We ran RPBE//rev-vdW-DF2 on the reaction CH3CH2CH2* → CH3CH2CH* + H* on N-terminated ε-TaN(10-11) (remark: not checked against measurements) and found that its reaction energy with each species adsorbed separately is -0.51 eV. We ran rev-vdW-DF2 on Ru(CH3C(CH)C(CH2)CH3)* → Ru* + CH3C(CH)C(CH2)CH3* on Ru(10-11) (remark: this method puts whole depositions too far uphill) and found that its reaction energy with each species adsorbed separately is -0.29 eV. We ran r²SCAN on r²SCAN+rVV10 geometries on the reaction Si-O + H2O → Si-OH + H-O of one molecule with one Si-O bond in amorphous Y2Si2O7 network (minimum from a search over such bonds) (remark: the same calculation in r2SCAN+rVV10 missed its lab check on reaction energies; a learned potential made the glass; the search is unsure in glasses with a metal) and found that its E(product) − E(empty glass) − E(free molecule) is -0.81 eV. When the reaction C6H6N* + H* → aniline at a full inhibitor layer of aniline (bound by aniline + OH* → C6H6N* + H2O; 4.2 per nm²) on amorphous HfO2 with 6.7×10¹⁴ OH/cm² (lateral cell area: 1.19 nm²) is calculated with rev-vdW-DF2//r²SCAN+rVV10 (remark: r2SCAN+rVV10 missed its lab check on layers' densities and losses; one patch of a glass that a learned potential made), the ΔE_rxn (adsorbed products) is -0.44 eV. We ran ωB97M-V//r²SCAN+rVV10 on the etch step *Ni + *OH + HCl(g) → *Ni-Cl + H2O(g) (HCl turning OH into H2O; once the site has reacted with 1 HCl) on adsorbate-free NiO(100) (lateral cell area of 1.38 nm²) (remark: not checked against measurements; no Hubbard U; other bonds change too) and found that its best-site net reaction energy including product desorption, relative to the separated reactants is 0.12 eV. When the reaction aniline → NHPh* + H* (by N-H scission) on clean Co(0001) (lateral cell area: 0.84 nm²) is calculated with r²SCAN+rVV10 (remark: not checked against measurements), the reaction energy from the separated reactants to the adsorbed products, with the surface annealed is -2.14 eV. When the reaction [C4H7O2]* + Ru(EtCp)2 → EtCp* + [C4H7O2]Ru(EtCp) (Ru(EtCp)2 = bis(ethylcyclopentadienyl)ruthenium) at a full inhibitor layer of butanoic acid (bound by nPrCOOH + OH* → C4H7O2* + H2O; 3.4 per nm²) on amorphous SiO2 with 4.1×10¹⁴ OH/cm² (lateral cell area: 1.45 nm²) is calculated with optB88-vdW//r²SCAN+rVV10 (remark: not checked against measurements; one patch of a glass that a learned potential made; the by-product is still bonded; the slab has a lower form), the E(intermediate with bound byproduct) − E(separated reactants) is 1.72 eV. We ran optB88-vdW//r²SCAN+rVV10 on the reaction Ru(tmm)(CO)3 → Ru(tmm)(CO)2* + CO (Ru(tmm)(CO)3 = tricarbonyl(trimethylenemethane)ruthenium) at a full inhibitor layer of butanethiol (bound by BuSH + OH* → C4H9S* + H2O; 3.1 per nm²), less one molecule per cell, on amorphous Ta2O5 with 4.7×10¹⁴ OH/cm² (lateral cell area: 1.27 nm²) (remark: not checked against measurements; one patch of a glass that a learned potential made; the slab has a lower form) and found that its final-state energy with products adsorbed, relative to reactants at infinite separation is 0.40 eV and its energy of the separated products relative to the separated reactants is 0.80 eV. We ran rev-vdW-DF2 on transfer of the cyclo-C(CH2)CHCHCHCH ligand from the Ir adatom of Ir(cyclo-C(CH2)CHCHCHCH)* to the Ir(211) surface (remark: this method puts whole depositions too far uphill) and found that its reaction energy with each species adsorbed separately is 0.44 eV. We ran rev-vdW-DF2//r²SCAN+rVV10 on the reaction [C2H5S]* + MoCl5 → Cl* + [C2H5S]MoCl4 at a full inhibitor layer of ethanethiol (bound by EtSH + OH* → C2H5S* + H2O; 4.5 per nm²) on amorphous Al2O3 with 7.2×10¹⁴ OH/cm² (lateral cell area: 1.11 nm²) (remark: not checked against measurements; one patch of a glass that a learned potential made; the slab has a lower form) and found that its final-state energy with products adsorbed, relative to reactants at infinite separation is -1.07 eV and its energy of the separated products relative to the separated reactants is -0.73 eV. We ran optB88-vdW//rev-vdW-DF2 on CH3CH2CH2CH3* → CH3CH2CH2CH2* + H* on the Si-terminated CoSi2(111) surface (remark: not checked against measurements) and found that its reaction energy with each species adsorbed separately is 0.04 eV. When SiClCH3* → SiCH3* + Cl* on the Si-terminated NbSi2(10-12) surface is calculated with rev-vdW-DF2 (remark: not checked against measurements), the reaction energy with each species adsorbed separately is -0.88 eV. We ran r²SCAN+rVV10 on the reaction Ta(NMe2)5 → Ta(NMe2)4* + NMe2* (Ta(NMe2)5 = pentakis(dimethylamido)tantalum) at a full inhibitor layer of acetic acid (bound by AcOH → C2H3O2* + ½ H2; 6.7 per nm²) on clean Cu(111) (lateral cell area: 1.48 nm²) (remark: not checked against measurements; a product has no bond to the surface, and might desorb; a surface atom is drawn up, over an unknown barrier; the inhibitors move aside, over an unknown barrier) and found that its final-state energy with products adsorbed, relative to reactants at infinite separation is 2.08 eV. When the reaction As (adatom) + Si (top layer) → As (top layer) + Si (adatom) (an adatom's exchange into the top layer) on clean (2×1)-reconstructed Si0.5Ge0.5(001) under −2.0% epitaxial strain, matched to Si (2.36 nm² slab cell) is calculated with RPBE//r²SCAN+rVV10 (remark: not checked against measurements; one random arrangement of the alloy), the ΔrE is 0.14 eV and the reaction energy to the product at the most stable site found is -0.18 eV. When CH2C(ads) → CHC(ads) + H(ads) on the Ni(111) surface is calculated with optB88-vdW//rev-vdW-DF2 (remark: not checked against measurements), the reaction energy with each species adsorbed separately is 0.08 eV. We ran optB88-vdW//rev-vdW-DF2 on the reaction Ni(EtCp)* → Ni* + (EtCp)* on Si-terminated NiSi2(111) (remark: this method puts whole depositions too far uphill) and found that its reaction energy with each species adsorbed separately is 0.27 eV. When the reaction AlCl3(g) → AlCl2* + Cl* (dissociative adsorption) at two neighbouring atoms of a step's edge (bare C and bare C) on otherwise H-terminated 4H-SiC(0001) with bilayer steps (2.62 nm² slab cell) is calculated with r²SCAN+rVV10 (remark: not checked against measurements), the ΔE_rxn from the separated reactants to the product is -1.60 eV. We ran r²SCAN+rVV10//rev-vdW-DF2 on decomposition of adsorbed CCHCHCHCHC to adsorbed CHCHCHC and adsorbed CHC on the Mo(110) surface (remark: not checked against measurements) and found that its reaction energy with each species adsorbed separately is -1.02 eV. When splitting of chemisorbed SiBr3Cl into adsorbed SiBr3 and a chlorine adatom on Si-terminated C54-type TiSi2(111) is calculated with RPBE//rev-vdW-DF2 (remark: not checked against measurements), the reaction energy with each species adsorbed separately is -0.41 eV. When the etch step (*Si)2GeF2 + F2(g) → (*Si)GeF3 + *SiF (F2 breaking the Ge-Si back bond; once the site has reacted with 1 F2; Ge in place of the reacting Si atom) on Si(100)-(2×1), with one F on each dimer atom (1.18 nm² cell) is calculated with RPBE//r²SCAN+rVV10 (remark: not checked against measurements), the ΔE (separated reactants → product, best site) is -5.81 eV. We ran rev-vdW-DF2 on SiCl2I2* → SiClI2* + Cl* on the Si-terminated Mo3Si(110) surface (remark: not checked against measurements) and found that its reaction energy with each species adsorbed separately is -0.37 eV. When the reaction Ru(tmm)(CO)2* → Ru(tmm)(CO)* + CO* on Ru/Si-terminated CsCl-type RuSi(110) (tmm: trimethylenemethane) is calculated with r²SCAN+rVV10//rev-vdW-DF2 (remark: this method puts whole depositions too far uphill), the reaction energy with each species adsorbed separately is -0.41 eV. When the reaction NH2* + NH* → NH3* + N* on Mo/N-terminated β-Mo2N(001) is calculated with r²SCAN+rVV10//rev-vdW-DF2 (remark: not checked against measurements; the program warned about an electronic state), the reaction energy with each species adsorbed separately is 0.21 eV. We ran optB88-vdW//rev-vdW-DF2 on the reaction CO2* → CO* + O* on Si-terminated tetragonal MoSi2(112) (remark: not checked against measurements) and found that its reaction energy with each species adsorbed separately is -0.16 eV.